Compound, Space group, Method, Mean distance from Ru to its nearest neighbour [Å]
orthorhombic ScFeRuCP, Cmc2₁, r2SCAN, 1.863